Simulation summary

Ca2KRbSb2 (space group P4mm) / DFT (PBEsol) / m_e* 0.64 m_e
Pb4O2SBr2 (space group C2/m), sheet, 1 layer / HSE12+SOC / m_e* 0.36 m_e
Al3In2P3As2 (space group Imm2) / DFT-LDA / m_e* 0.11 m_e
SnGa2I6 (space group R3), 2D form, 2 layers / HSE06+D3 (remark: doubtful) / m_e* 0.42 m_e